Calculated properties

Task: estimate the r²SCAN result for orthorhombic Zr3TiW2Si4 in Amm2.
Answer: DOS within ~0.4 eV of EF 0.367 states/eV per atom, arithmetic mean of the Voigt and Reuss shear moduli 115.7 GPa, Hill-averaged Young's modulus 286.4 GPa, mixing energy relative to Ti2WSi2 and Zr2WSi2 in the P4/mbm structure 19.90 meV per atom, Poisson's ratio (Hill) 0.237 and speed of sound (longitudinal, polycrystalline) 6.451 km/s